1. InGaZnO4 in the amorphous phase, O atom (bonded to 2 In and 1 Zn; 3.53 Å from the defect) at an O vacancy (charge +2; the missing O was bonded to 1 In, 1 Ga and 1 Zn; nearest metals Ga at 2.1 Å, Zn at 2.1 Å, In at 2.5 Å, Ga at 3.0 Å and Zn at 3.4 Å): r2SCAN meta-GGA (remark: such values missed their lab check; a learned potential made the glass) quadrupole coupling C_Q of ¹⁷O 5.07 MHz, field-gradient asymmetry η 0.75
2. amorphous phase of In-Ga-Zn-O with 4:1:1 cation stoichiometry, O atom (bonded to 2 In and 2 Zn; 2.89 Å from the defect) at interstitial H (charge +1; as a hydroxyl; nearest metals Zn at 2.2 Å, Zn at 2.3 Å, In at 2.7 Å, In at 2.7 Å and In at 2.8 Å): r2SCAN meta-GGA (remark: such values missed their lab check; a learned potential made the glass; includes a lasting rearrangement of the glass) quadrupole coupling C_Q of ¹⁷O -2.77 MHz, field-gradient asymmetry η 0.53
3. amorphous phase of In-Ga-Zn-O with 4:2:3 cation stoichiometry, O atom (bonded to 3 In and 1 Zn at 1.94 to 2.27 Å), defect-free, quenched sample 5: HSE06 on r²SCAN geometries (remark: such values missed their lab check; a learned potential made the glass) quadrupole coupling C_Q of ¹⁷O -1.87 MHz